acac_ad + NH3_ad → Hacac_ad + NH2_ad on the (110) surface of Mo, Hacac: acetylacetone (enol), acac: acetylacetonate / r2SCAN+rVV10//rev-vdW-DF2 (remark: the same calculation in rev-vdW-DF2 missed its lab check; the barrier may be too low, as DFT didn't follow the whole path) / E_act vs. separately adsorbed reactants 1.07 eV
surface step CHCHCHCC* + O* → CCHCHCC* + OH* on the (10-11) face of ruthenium / RPBE//rev-vdW-DF2 / E_act vs. separately adsorbed reactants 1.26 eV